Simulation summary

r2SCAN+rVV10 gives P21/c ZrO₂ with 12.5% of the cations replaced by Pr, charge-balanced by O vacancies at 3.12% site concentration (zero external stress, random alloy modelled by one Zr₂₈Pr₄O₆₂ SQS) a Q_Bader(Pr), mean of 2.22 e, a Q_Bader(Zr), mean of 2.67 e and a Q_Bader(O), mean of -1.35 e.